DFT results

According to RPA@r2SCAN, AgIrS$_2$ (space group R$\bar{3}$m) has a formation energy of -0.28 eV/atom.

At the BEEF-vdW level, SrBiAsO$_6$ (space group P312) shows a formation energy of -1.59 eV/atom.

At the SOGGA level, TiVN (space group P3m1) shows a formation energy of -1.28 eV/atom.

According to r2SCAN, ordered K$_{1.5}$Li$_{1.5}$P (space group R$\bar{3}$m) has a formation energy of -0.55 eV/atom.

At the PBEsol level, Hg$_2$Zn$_2$TeS$_3$ (space group Cm) shows a formation energy of -0.40 eV/atom.

At the HSE06 level, Ca$_2$Os$_2$Si$_2$C (space group C2/m) shows a formation energy of -0.52 eV/atom.

At the r2SCAN level, Ca2Ir3As (space group R-3m) shows a formation energy of -0.60 eV/atom.

At the LDA level, ordered Mg$_{0.2}$Cd$_{0.8}$O (space group I4/m) (remark: doubtful: it includes the strain energy of another functional's geometry) shows a formation energy of -1.61 eV/atom.